DFT results

r²SCAN gives TiHfSb in I4mm (on the lattice of TiNbSb) a density of states N(E) averaged over approximately EF ± 0.2 eV of 0.923 states/eV per atom, an avg. Fermi velocity vF of 2.514 10⁵ m/s, an unscreened plasma energy averaged over polarisation directions of 3.223 eV, an in-plane Drude plasma frequency of 2.802 eV, a Drude plasma frequency for light polarized along c of 3.932 eV and a ⟨ρλ⟩ (orientational average) of 13.60 10⁻¹⁶ Ω m².